At the HISS+SOC level, Mg₂LaZn₄ (#139) (remark: doubtful) shows a density of states within about 0.2 eV of the Fermi level of 0.302 states/eV per atom.
According to r²SCAN, La₅As₄S (#139) has a density of states within about 0.2 eV of the Fermi level of 0.238 states/eV per atom.
According to HSE12s, a (101̄0)-oriented Y₆PdBi₂ surface (#189) (film thickness 7.2 Å) has a density of states within about 0.2 eV of the Fermi level of 0.889 states/eV per atom.
At the rev-vdW-DF2 level, a 2D slab of InGe₆Te₈ (#148) (2L) shows a density of states within about 0.2 eV of the Fermi level of 0.549 states/eV per atom.
At the SCAN+rVV10 level, the (100) surface of Ni3Ge (I4/mmm) (9.0 Å film) shows a density of states within about 0.2 eV of the Fermi level of 0.941 states/eV per atom.
According to BEEF-vdW, a (112̄0)-oriented Zr₂NiAsP surface (#194) (film thickness 3.8 Å) has a density of states within about 0.2 eV of the Fermi level of 0.917 states/eV per atom.
At the r²SCAN level, a (0 0 1)-oriented BaAg₄Zn₄ surface (#87) (film thickness 9.1 Å) (remark: doubtful) shows a density of states within about 0.2 eV of the Fermi level of 0.388 states/eV per atom.
At the DFT-LDA level, La₂CuSn₆ (#38) (remark: doubtful) shows a density of states within about 0.2 eV of the Fermi level of 0.240 states/eV per atom.
At the DFT-LDA level, SrRuRhP₂ (#119) shows a density of states within about 0.2 eV of the Fermi level of 0.353 states/eV per atom.
According to vdW-DF, a (1 1 0)-oriented Sr₄Mg₅La surface (#123) (film thickness 11.5 Å) has a density of states within about 0.2 eV of the Fermi level of 0.959 states/eV per atom.
At the HSE level, NiCu₂Al (#119) shows a density of states within about 0.2 eV of the Fermi level of 0.316 states/eV per atom and a mean Fermi velocity of 9.114 10⁵ m/s.
According to GGA-PBEsol, a (1 0 0)-oriented Ru₂CoAl₃ surface (#129) (film thickness 8.3 Å) has a density of states within about 0.2 eV of the Fermi level of 0.957 states/eV per atom.
At the r2SCAN+SOC level, the (010) surface of Ti4Mo3 (Cm) (7.9 Å film) shows a density of states within about 0.2 eV of the Fermi level of 1.122 states/eV per atom.
At the GGA-PBEsol level, NbPtS₂Se₂ (#6) shows a density of states within about 0.2 eV of the Fermi level of 0.518 states/eV per atom.
At the r2SCAN+SOC level, a (1 0 0)-oriented PtAg₂ surface (#10) (film thickness 13.9 Å) shows a density of states within about 0.2 eV of the Fermi level of 0.410 states/eV per atom.
At the rev-vdW-DF2 level, ScTi₂Zn₆ (#191) shows a density of states within about 0.2 eV of the Fermi level of 0.847 states/eV per atom.
At the HSE level, a (1 0 0)-oriented Nb₈In surface (#139) (film thickness 19.7 Å) shows a density of states within about 0.2 eV of the Fermi level of 0.826 states/eV per atom.
At the HSE level, a (1 1 0)-oriented AuPb₃ surface (#121) (film thickness 8.5 Å) (remark: doubtful) shows a density of states within about 0.2 eV of the Fermi level of 0.498 states/eV per atom.
At the GGA-PBEsol level, a (0001) film of Ru4Co (about 11 Å thick ({111} on the underlying cubic axes), with Fe for the outermost Ru) shows a density of states within about 0.2 eV of the Fermi level of 1.675 states/eV per atom, a spin polarisation near the Fermi level of -29.04 % and a largest spin moment on one atom of 2.537 μB.
According to GGA-PBEsol, VMo (Fd-3m) has a density of states within about 0.2 eV of the Fermi level of 0.792 states/eV per atom and a mean Fermi velocity of 5.605 10⁵ m/s.
According to HSE, V₆Mo (#148) has a density of states within about 0.2 eV of the Fermi level of 1.013 states/eV per atom.
At the DFT-LDA level, Zr₄GeC₂As (#187) shows a density of states within about 0.2 eV of the Fermi level of 0.373 states/eV per atom.
According to DFT-LDA, a (112̄0)-oriented GeSi₆C surface (#160) (film thickness 9.2 Å) has a density of states within about 0.2 eV of the Fermi level of 0.280 states/eV per atom.
At the r2SCAN+rVV10 level, ordered Zr₀.₂₅Ti₀.₇₅N (#139) shows a density of states within about 0.2 eV of the Fermi level of 0.410 states/eV per atom.